Co4Al3Si (space group R3, no. 146) / HSE (remark: doubtful: it includes the strain energy of another functional's geometry) / energy of mixing from CoSi and CoAl in the P213 structure -7.756 meV/atom
Co2AlSi (space group P21, no. 4) / N12 (remark: doubtful: it includes the strain energy of another functional's geometry) / energy of mixing from CoSi and CoAl in the P213 structure -37.90 meV/atom